Calculations on CaGaPtZn in #160 with PET-OMAD-S (machine-learned potential) yield a softest optical mode frequency at q = 0 (negative if unstable) of 85.43 cm⁻¹.
Calculations on As2B3P in #44 ((100) biaxial strain, ε_∥ = +2.4%, ε_⊥ = 0) with r²SCAN yield a softest optical mode frequency at q = 0 (negative if unstable) of 188.9 cm⁻¹.
With GFN1-xTB (tight binding), we obtain for ordered Sn0.25Si0.75 in #115 (same cell size and shape as GeSi3) a softest optical mode frequency at q = 0 (negative if unstable) of 28.45 cm⁻¹.
With MACE-MPA-0 (machine-learned potential), we obtain for Fe2IrPd in P4/mmm (remark: not the ground state) a softest optical mode frequency at q = 0 (negative if unstable) of 83.22 cm⁻¹.
Calculations on tetragonal barium metatitanate in #99 (uniaxial strain ∥ [100]: +1%) with SevenNet-l3i5 (machine-learned potential) yield a softest optical mode frequency at q = 0 (negative if unstable) of -203.1 cm⁻¹.
Calculations on GePdPtSi in #6 with PET-OMAD-S (machine-learned potential) yield a softest optical mode frequency at q = 0 (negative if unstable) of 58.60 cm⁻¹.
Calculations on CdZnSeTe in R3m (+1.6% biaxial strain in the (0001) plane, other dimensions held) with GGA-PBE yield a softest optical mode frequency at q = 0 (negative if unstable) of 40.50 cm⁻¹.
With PET-OMAD-S (machine-learned potential), we obtain for C3Hf4N3Ti2 in #6 a softest optical mode frequency at q = 0 (negative if unstable) of 112.7 cm⁻¹.
Calculations on CaSbCl in Fmmm with DFT-LDA yield a softest optical mode frequency at q = 0 (negative if unstable) of 61.32 cm⁻¹.
Calculations on InSb in P63mc (on the lattice of GaSb) with BLYP yield a softest optical mode frequency at q = 0 (negative if unstable) of 10.53 cm⁻¹.
With SevenNet-l3i5 (machine-learned potential), we obtain for N5Nb2TaZr2 in #44 a softest optical mode frequency at q = 0 (negative if unstable) of -84.36 cm⁻¹.
Calculations on Zr5TiN6 in Pmmm with PET-OMat-S (machine-learned potential) yield a softest optical mode frequency at q = 0 (negative if unstable) of 116.7 cm⁻¹.
Calculations on ordered GaP0.5As0.5 in #156 with MACE-MPA-0+D3(BJ) (machine-learned potential) yield a softest optical mode frequency at q = 0 (negative if unstable) of 78.42 cm⁻¹.
Calculations on NbMo3O8 in C2/m with GGA-PBEsol yield a softest optical mode frequency at q = 0 (negative if unstable) of -378.8 cm⁻¹.
With GGA-PBEsol, we obtain for AlLa2O6Sc in #14 a softest optical mode frequency at q = 0 (negative if unstable) of 77.26 cm⁻¹.
Calculations on L12 Al3Lu in #221 with GGA-PBE yield a softest optical mode frequency at q = 0 (negative if unstable) of 169.8 cm⁻¹.
With EAM (force field), we obtain for L12 PtNi3 in Pm-3m a softest optical mode frequency at q = 0 (negative if unstable) of 153.7 cm⁻¹.
Calculations on CdZnSSe in P3m1 (+2.4% biaxial strain in the (0001) plane) with GGA-PBE yield a softest optical mode frequency at q = 0 (negative if unstable) of 48.46 cm⁻¹.
With MACE-MPA-0 (machine-learned potential), we obtain for AsCaNbO6 in #149 a softest optical mode frequency at q = 0 (negative if unstable) of 75.70 cm⁻¹.
With GGA-PBE, we obtain for ordered Ge0.625Si0.375 in #156 a softest optical mode frequency at q = 0 (negative if unstable) of 51.08 cm⁻¹.
Calculations on Cu2HfMgO4 in #164 with MACE-MPA-0 (machine-learned potential) yield a softest optical mode frequency at q = 0 (negative if unstable) of -31.61 cm⁻¹.
With MACE-MPA-0 (machine-learned potential), we obtain for Ag3I2Na3O2 in #115 a softest optical mode frequency at q = 0 (negative if unstable) of 51.07 cm⁻¹.
With Stillinger-Weber (force field), we obtain for hexagonal zinc monoselenide ((0001) biaxial strain, ε_∥ = +3%, ε_⊥ = 0) a softest optical mode frequency at q = 0 (negative if unstable) of 79.82 cm⁻¹.
With SevenNet-l3i5 (machine-learned potential), we obtain for BiCa2O6Ta in #14 a softest optical mode frequency at q = 0 (negative if unstable) of -71.66 cm⁻¹.